1. titanium mononitride, cadmium on the titanium site: PBEsol (remark: not checked against measurements) change in formation energy at a hydrostatic volume change of -1.5% 195 meV, change in formation energy at a hydrostatic volume change of +1.5% -190 meV, change in formation energy at -2% biaxial strain in the (001) plane 416 meV, change in formation energy at +2% biaxial strain in the (001) plane -406 meV, change in formation energy at -1% strain under uniaxial stress along [100] 86 meV, change in formation energy at +1% strain under uniaxial stress along [100] -86 meV
2. monoclinic hafnium dioxide, calcium on the hafnium site, N_defect = 1e20 cm^-3, charge state -2, free-carrier scattering omitted: r2SCAN + T-matrix and Boltzmann transport (remark: this method missed its lab check on dopants that give free carriers; the defect's scattering is probably a little low; the host's anharmonic force constants fit less well than usual) mean phonon-defect scattering rate (1.5 THz) 2.0 ns⁻¹, mean phonon-defect scattering rate (2 THz) 5.7 ns⁻¹, mean phonon-defect scattering rate (3 THz) 28 ns⁻¹, mean phonon-defect scattering rate (4 THz) 65 ns⁻¹, mean phonon-defect scattering rate (6 THz) 88 ns⁻¹, mean phonon-defect scattering rate (8 THz) 91 ns⁻¹
3. SiH3SiH2/Mo3Si(110) (Si-terminated): rev-vdW-DF2 (remark: an adsorbate has partly split) net Bader charge on the adsorbate -0.42 e, work function change on adsorption (one adsorbate per 1.35 nm²) -0.13 eV, highest harmonic wavenumber of the adsorbate 2136 cm-1
4. a single Mg adatom on bare α-quartz SiO2(0001), closed by siloxane bridges: HSE06//r2SCAN+rVV10 (remark: the same calculation in r2SCAN+rVV10 missed its lab check on barriers) hopping diffusion barrier in the easiest direction 0.003 eV
5. wurtzite AlN with 16.7% Mg and 16.7% Hf on the cation sublattice, (0001) growth plane, -3% biaxial strain, disorder represented by a single quasi-random Al32Mg8Hf8N48 supercell: r2SCAN+rVV10 (remark: not checked against measurements) lattice constant a 3.139 Å, lattice constant c 5.174 Å
6. hydroxylated β-Ga2O3(010), with 5.8 terminal OH and 5.8 bridging OH per nm², reaction O-H* + (O)2GaMe* → (O)3Ga* + CH4 (later ligand exchange; following O-H* + GaMe3 → O-GaMe2* + CH4 and then O-H* + O-GaMe2* → (O)2GaMe* + CH4; the grafted Ga is bonded to two O and two OH of the surface), 1.37 nm² cell: rev-vdW-DF2//r2SCAN+rVV10 (remark: not checked against measurements) reaction energy (to the separated products) 0.52 eV, reaction energy (to the adsorbed products, before desorption) 0.33 eV, desorption energy of the gaseous product 0.19 eV
7. InGaZnO4 in a low-density amorphous state at 5.24 g/cm³, O atom (bonded to 2 In and 1 Ga; to 2 In, 1 Ga and 1 Zn without the defect; 3.30 Å from the defect) at an O vacancy holding one H (charge -1; as H on metal; the missing O was bonded to 2 In and 1 Ga; nearest metals In at 1.6 Å, In at 2.0 Å, In at 2.9 Å, In at 3.5 Å and Ga at 3.5 Å): r²SCAN (remark: such values missed their lab check; a learned potential made the glass; metals trap two of the electrons, and in HSE06 such forms are almost never as stable as charge +1) quadrupole coupling C_Q of ¹⁷O 2.82 MHz, field-gradient asymmetry η 0.85
8. tantalum iridium telluride [Pmn21], r2SCAN-optimized geometry with lattice parameters a < b < c: LAK + Boltzmann transport with a constant mean free path (remark: the same calculation in r2SCAN missed its lab check; without dispersion, so weakly bound layers or chains may lie too far apart; its Fermi surface is small, so slight doping could change this greatly; a component's sign depends on the scattering that is assumed; so anisotropic that a polycrystal's value can lie far from the mean; numerically unsure, as it hardly conducts in one direction) ordinary weak-field Hall coefficient at 295 K (negative if electron-like) (field along a) 692 ×10⁻¹⁰ m³/C, ordinary weak-field Hall coefficient at 295 K (negative if electron-like) (field along b) 120 ×10⁻¹⁰ m³/C, ordinary weak-field Hall coefficient at 295 K (negative if electron-like) (field along c) -194 ×10⁻¹⁰ m³/C, ordinary weak-field Hall coefficient at 295 K (negative if electron-like) (averaged over directions) 206 ×10⁻¹⁰ m³/C
9. clean RuAl(110), surface Ru atom (bonded to 6 Al and 4 Ru, and to Cl of the adsorbate; 0.1 Å above the adsorbate-free surface's top heavy atom; one of 2 alike) beside reacted AlMe2Cl (split into C2H6Al (on Ru) and Cl (on Al and Ru)), surface coverage 1.00 nm⁻²: r2SCAN ΔSCF on r2SCAN+rVV10 geometries (remark: its lab check passed, but had no case like this; other products may be lower) core-level Ru 3d5/2 binding-energy shift (relative to the substrate's own line) -0.05 eV, initial-state part of the Ru 3d5/2 shift (relative to the substrate's own line) 0.09 eV, final-state (screening) part of the Ru 3d5/2 shift (relative to the substrate's own line) -0.14 eV
10. the gas-phase ion-pair formation e⁻ + InMe(tBu) → In(tBu)⁺ + CH3⁻ + e⁻: r2SCAN-D4//ωB97X-D3(BJ) (remark: not checked against measurements) thermochemical threshold energy at 0 K 7.53 eV
11. (3-aminopropyl)triethoxysilane adsorbed on bare α-MoO3(010), non-dissociative adsorption, θ = 0.77 nm⁻²: r2SCAN+rVV10 net Bader charge on the adsorbate 0.27 e, vacuum level shift on adsorption -1.34 eV
12. the gas-phase dissociation Hdmamp → dmamp + H, parent molecule: 1-dimethylamino-2-methyl-2-propanol, dmamp: 1-dimethylamino-2-methyl-2-propoxyl radical: PBE0-D3(BJ)//ωB97X-D3(BJ) (remark: not checked against measurements) bond dissociation energy at 0 K 4.21 eV
13. reaction Sn(CH3)4(g) + SiH4(g) → Sn(SiH3)(CH3)3(g) + CH4(g): PW6B95-D3(BJ)//ωB97X-D3(BJ) (remark: not checked against measurements) activation enthalpy at 298 K (from separated reactants, singlet path) 261.7 kJ/mol
14. formation of cyclo[CH2CH2CH2CHCHCH]* and H* from cyclo[CH2CH2CH2CH2CHCH]* on the Co(0001) facet: RPBE//rev-vdW-DF2 (remark: the reactant is unbound in this method, so this means little) activation barrier from the adsorbed reactant 0.37 eV
15. HCl-mediated In–Sb bond scission in the InSb model cluster InCl2(H2O)-SbH2 in water, pathway with the new ligand coordinating to the metal first, 3 additional explicit waters, preformed etchant complex at 1 mol/L: ωB97M-V/SMD//B3LYP-D4 (remark: this method missed its lab check; the metal has fewer neighbors than in many solids, so may react far more easily than its film; the metal may hold too few waters; ωB97M-V's barriers on metals are below measured ones) gas-phase electronic part of the Gibbs energy barrier at 25 °C 145.0 kJ/mol, continuum solvation part of the Gibbs energy barrier at 25 °C -50.6 kJ/mol, zero-point part of the Gibbs energy barrier at 25 °C -14.8 kJ/mol, thermal enthalpy part of the Gibbs energy barrier at 25 °C -1.0 kJ/mol, entropic (-TΔS) part of the Gibbs energy barrier at 25 °C 0.9 kJ/mol
16. GaAs [F-43m], ordered alloy with P on 1 of 4 As sites, neutral Ga4As3P cell of symmetry P-43m, in shear on (111) along [11-2], other stresses relaxed: r²SCAN volume change (at 42% shear strain) -4.7 %, volume change (at 45.5% shear strain) -5.6 %, volume change (at 49% shear strain) -6.7 %
17. otherwise H-saturated Si(110) surface, band of the Si-H stretch of SiH bonded to three Si (2 modes per cell) at the reacting site after the step Cl* + H* → HCl(g) (at two bonded surface atoms (Si-Cl and Ge-H)), cell area 1.3 nm²: PBEsol (remark: the product may have lower forms) mean length of the stretching bonds 1.509 Å
18. the gas-phase dissociation Sb(SH)2⁻ → Sb(SH) + SH⁻: ωB97M-V//ωB97X-D3(BJ) (remark: not checked against measurements) dissociation energy at 0 K 2.03 eV
19. zinc-blende InP [F-43m], Sn on In's site, charge +1, atom: In with 4 P at 2.55 to 2.60 Å, 4.2 Å from the defect: PBEsol ΔSCF on r2SCAN geometries (remark: such values missed their lab check, which had only other elements; one k-point can split like atoms by about 0.3 eV) core-level In 3d binding-energy shift (relative to the perfect crystal) 0.27 eV
20. gas-phase reaction LiI → Li + I: a collision-limit estimate on r2SCAN-D4//PBE0-D3(BJ) (remark: not checked against measurements) log10 of an upper bound on the high-pressure rate constant in s⁻¹ (200 °C) -22.1, log10 of an upper bound on the high-pressure rate constant in s⁻¹ (300 °C) -15.7, log10 of an upper bound on the high-pressure rate constant in s⁻¹ (400 °C) -11.2
21. polar orthorhombic (Pca21) HfO2 with La on 3.12% of the cation sites and Ta on 3.12% of the cation sites, fully relaxed (zero stress), one Hf30LaTaO64 SQS realization, single ferroelectric domain, Voigt axes 1 ∥ long lattice vector and 3 ∥ P counted from fluorite: r2SCAN+rVV10 (remark: not checked against measurements) elastic constant C11 387 GPa, elastic constant C22 409 GPa, elastic constant C33 390 GPa, elastic constant C23 135 GPa, elastic constant C13 114 GPa, elastic constant C12 153 GPa
22. the reaction Ti(CH3CH(CH3)O)2* → Ti(CH3CH(CH3)O)* + CH3CH(CH3)O* on Si-terminated C54-TiSi2(111): harmonic transition-state theory on optB88-vdW//rev-vdW-DF2 (remark: the same calculation in rev-vdW-DF2 missed its lab check on barriers) log10 of the forward rate constant in s⁻¹ (200 °C) 9.1, log10 of the forward rate constant in s⁻¹ (300 °C) 9.7, log10 of the forward rate constant in s⁻¹ (400 °C) 10.1, log10 of the backward rate constant in s⁻¹ (300 °C, per site at unit coverages) 10.7
23. 180° domain wall on the (21-30) plane in wurtzite Al0.667Y0.333N, IDB*-type boundary kinked every 2½ cells, advancing by displacement of its kinks, a single 216-site random arrangement: r2SCAN+rVV10 mean bond length of Al (inside a domain) 1.934 Å, mean bond length of Y (inside a domain) 2.242 Å, mean bond length of Al (at the wall) 1.938 Å, mean bond length of Y (at the wall) 2.246 Å
24. orthorhombic nickel monosilicide [Pnma], vacancy-assisted diffusion of substitutional tungsten on nickel sites, path: the lowest for long-range travel along one line: PBEsol (remark: not checked against measurements) migration barrier 1.87 eV
25. O-covered Mo(110) (0.50 ML, threefold sites, 2×1), C atom (bonded to 2 H, C and S) of intact adsorbed BuSH, surface coverage 0.89 nm⁻²: RPBE ΔSCF on r2SCAN+rVV10 geometries (remark: not checked against measurements; at best metastable, as a reacted form is lower) core-level C 1s binding-energy shift (relative to C bonded to 2 H, C and S in gaseous BuSH, after adding the adsorbate-free surface's work function) -1.05 eV
26. B(ads) on NiAl(110), Al/Ni-terminated: rev-vdW-DF2 net Bader charge on the adsorbate -1.20 e, work function change on adsorption (one adsorbate per 0.94 nm²) 0.02 eV, highest harmonic wavenumber of the adsorbate 696 cm-1
27. gas-phase reaction Mn(SiH3)(CO)5 → Mn(CO)5 + SiH3: PBE0-D3(BJ) Mn-Si distance to the leaving ligand in the reactant 2.423 Å, total Wiberg-Mayer bond order to the leaving ligand 0.47, relaxed force constant of the bond that breaks 127 N/m, Bader charge on the leaving ligand in the reactant 0.05 e, electronic dissociation energy to unrelaxed fragments 264 kJ/mol
28. aluminium oxide, primary knock-on oxygen atom, corundum, CN = 4 (Al), 190 atoms, 0 K, one run with E_PKA = 39.1 eV, direction [-0.23 1 -0.77 0.51], 55° off a PKA-to-ligand vector, impact parameter b = 0.7 Å to O 2.6 Å ahead: r2SCAN molecular dynamics distance of the struck atom from its site (at 27.37 fs) 3.86 Å, distance of the struck atom from its site (at 42.4 fs) 4.65 Å, distance of the struck atom from its site (at 62.84 fs) 4.98 Å, distance of the struck atom from its site (at 92.33 fs) 5.05 Å, distance of the struck atom from its site (at 138.94 fs) 4.61 Å, distance of the struck atom from its site (at 208.87 fs) 4.64 Å
29. AlMe2(OiPr) adsorbed on bare Cu(111), coverage 0.67 per nm², intact: r2SCAN+rVV10 deformation energy of the surface 0.08 eV, deformation energy of the adsorbate 0.80 eV, interaction energy of the deformed adsorbate and surface -2.44 eV, nonlocal dispersion term of the adsorption energy -0.65 eV
30. wurtzite AlN with 8.33% Ca and 8.33% Ge on the cation sublattice, zero pressure, one Al40Ca4Ge4N48 SQS: r2SCAN+rVV10 mean Bader charge of Al 2.49 e, mean Bader charge of Ca 1.42 e, mean Bader charge of Ge 2.05 e, mean Bader charge of N -2.37 e
31. Mg-Hg compound Mg5Hg3 [P63/mcm], r2SCAN-optimized geometry: r²SCAN product ρλ of resistivity and mean free path (constant mean free path, along a) 18.2 ×10⁻¹⁶ Ω m², product ρλ of resistivity and mean free path (constant mean free path, along c) 15.0 ×10⁻¹⁶ Ω m², product ρλ of resistivity and mean free path (constant mean free path, from the conductivity's mean over directions) 17.0 ×10⁻¹⁶ Ω m²
32. gas-phase dissociative ionization e⁻ + NMe2Pr → (CH3)2NCHCH2CH3⁺ + H + 2 e⁻, parent molecule: N,N-dimethylpropylamine: B2GP-PLYP-D3(BJ)//ωB97X-D3(BJ) (remark: this method's mean absolute error is over its lab check's limit) thermochemical threshold energy at 0 K 8.79 eV